1. Ge1 Mo2 (P-3m1, trigonal): r2SCAN cell volume per atom 15.3 Å^3/atom